First-principles data

At the r2SCAN+D3(BJ) level, TeAsBr (space group P3m1) shows a mean electron effective mass of 0.25 m_e.

At the vdW-DF-cx level, CdHgS8Si2Tl4 (space group P-42m) shows a mean electron effective mass of 0.42 m_e.

According to r2SCAN+D3(BJ), ClGeH3 (space group Cmc2_1) ((001) biaxial strain, ε∥ = +2%, ε⊥ = 0) has a mean electron effective mass of 0.58 m_e.

At the DFT-PBEsol level, Zn4S3Se (space group P3m1) shows a mean electron effective mass of 0.15 m_e.

At the DFT (LDA) level, PdO2F2 (space group P-1) (remark: doubtful: it relaxed to a cell whose proportions differ from the given one's by over 8%) shows a mean electron effective mass of 1.58 m_e.

At the DFT-HSE06 level, KHgPS4 (space group I-4) shows a mean electron effective mass of 0.71 m_e.

According to GFN1-xTB (tight binding), C8Si7Sn (space group R3m) ((0001) biaxial strain, ε∥ = +2%, ε⊥ = 0) has a mean electron effective mass of 0.75 m_e.

At the SG4 level, N2RbV (space group Fd-3m) (lattice fixed to that of CsVN2) shows a mean electron effective mass of 0.21 m_e.

According to DFT-r2SCAN, orthorhombic tridymite (O2Si) (space group C222_1) (shear strain of +3.6% between the [001] and [100] directions) has a mean electron effective mass of 0.55 m_e. When O2Si (amorphous) is measured, the electron mass is 0.5 m_e (film, tunnelling effective mass, thermally grown thin oxide, Fowler-Nordheim tunnelling).

According to MS2, CaHf2O6Sr (space group P4/mmm) (lattice fixed to that of SrPbHf2O6) has a mean electron effective mass of 0.49 m_e.

At the MGGAC level, ScInS2 (space group P63/mmc) (-1% biaxial strain in the (10-10) plane) shows a mean electron effective mass of 0.40 m_e.

At the DFT-PBEsol level, K2PdSe2 (space group Cmc2_1) shows a mean electron effective mass of 0.60 m_e.

At the DFT-PBEsol level, AgH2OCl (space group Pmma) (+2% biaxial strain in the (001) plane, other dimensions held) shows a mean electron effective mass of 0.36 m_e.

According to MS-PBEl, MgVO2 (space group C2/m) has a mean electron effective mass of 0.39 m_e.

According to rev-vdW-DF2, Br2I2Sn (space group C2/c) (pressure: 0.5 GPa) has a mean electron effective mass of 0.58 m_e.

According to AM05, 2H-NiO3Sr ((11-20) biaxial strain, ε∥ = +2.4%, ε⊥ = 0) (remark: doubtful) has a mean electron effective mass of 1.33 m_e.